Simulation summary

LuFe6Sn6 (P6/mmm, #191) | DFT-r2SCAN | ΔE_f -0.1 eV per atom
Ba2Pt3AuSi4 (P-4m2, #115) | DFT-r2SCAN | ΔE_f -0.8 eV per atom
RbAgHfS3 (P21/m, #11) | DFT-r2SCAN | ΔE_f -1.4 eV per atom
Ca2Zn5Ge (Cmcm, #63) | DFT-r2SCAN | ΔE_f -0.4 eV per atom
NiIrB (Fdd2, #43) | DFT-r2SCAN | ΔE_f -0.2 eV per atom
Na3Tl5 (I4/mmm, #139) | DFT-r2SCAN | ΔE_f -0.1 eV per atom
Na8EuSn6 (P21/m, #11) | DFT-r2SCAN | ΔE_f -0.3 eV per atom
C7H9AgF4O4S2 (P-1, #2) | r2SCAN+rVV10 | ΔE_f -0.7 eV per atom